{"compound": "CdGePAs", "space_group": "R3m", "system": "at 2 GPa", "method": "PBE+D3", "N(E) within ~0.2 eV of E_F [states/eV per atom]": 0.198, "avg. Fermi velocity v_F [10⁵ m/s]": 3.865}
{"compound": "In₂B₃N₃As₂", "space_group": "Cm", "system": "at 5 GPa", "method": "GGA-PBEsol", "N(E) within ~0.2 eV of E_F [states/eV per atom]": 0.153}